Formula, Symmetry, System, Method, Remark, Result
W, Im-3m, "step along [-111] on the (211) surface, unreconstructed, one layer high, from the vicinal (734) surface with terraces 15.6 Å wide, mean over the W atoms with 8 neighbours within 3.28 Å", DFT (PBEsol), -, atomic shift from the bulk-truncated position perpendicular to the vicinal plane (positive toward the vacuum) -0.18 Å; average change from bulk in the lengths of bonds to neighboring atoms -2.6 %; occupied d-band center relative to the Fermi level -2.25 eV
CuAl2, I4/mcm, "(110) surface, C16 structure, 16.9 Å slab, relaxed in the 1×1 cell, cut between atomic planes 1.35 Å apart, with 1 Al per cell outermost on one side and 2 Al per cell on the other, on the side cut with 2 Al per cell outermost, for the Cu atom 2.13 Å below the outermost atom", DFT (r2SCAN), -, out-of-plane displacement Δz from the bulk site (positive outward) -0.05 Å; lateral atomic relaxation from the bulk-truncated position 0.00 Å; q_Bader -2.06 e; nearest-neighbor Cu-Cu distance 2.403 Å
dititanium nitride, "P4_2/mnm, tetragonal", "(1 0 0) facet, anti-rutile-type structure, 19.7 Å slab, relaxed in the 1×1 cell, cut between atomic planes 0.46 Å apart, with Ti outermost on both sides, for the N atom 0.64 Å below the outermost atom", DFT (r2SCAN), r2SCAN probably overstates the clean faces' magnetism, out-of-plane displacement Δz from the bulk site (positive outward) 0.16 Å; lateral atomic relaxation from the bulk-truncated position 0.00 Å; q_Bader -1.88 e; shortest nitrogen-titanium distance 1.988 Å; site-resolved magnetic moment 0.05 Bohr magnetons
Ta, Im-3m, "kink in the step along [001] on the (110) surface, unreconstructed, from the vicinal (10 5 -1) surface with kinks 8.2 Å apart and terraces 7.0 Å wide, for the Ta atom with 12 neighbours within 3.41 Å", DFT (PBEsol), -, atomic shift from the bulk-truncated position perpendicular to the vicinal plane (positive toward the vacuum) 0.05 Å; average change from bulk in the lengths of bonds to neighboring atoms -0.3 %; occupied d-band center relative to the Fermi level -1.71 eV